Computed values

Formula; System; Functional; Remark; Oxygen-17 quadrupolar coupling C_Q [MHz]; Asymmetry ηQ of the quadrupole coupling tensor
a-In–Ga–Zn–O with cation ratio In:Ga:Zn = 5:1:3; "O atom (neighbours Ga at 1.83 Å (which has 5 O), In at 2.10 Å (5 O), In at 2.16 Å (4 O); 3.34 Å from the defect) at an O vacancy (charge 0; the missing O was bonded to 3 In and 1 Zn; nearest metals In at 1.7 Å, In at 1.8 Å, In at 2.7 Å, Zn at 2.7 Å and In at 3.6 Å)"; HSE06 on r²SCAN geometries; "such values missed their lab check; a learned potential made the glass; the sign means little, as η is near 1"; 4.65; 0.84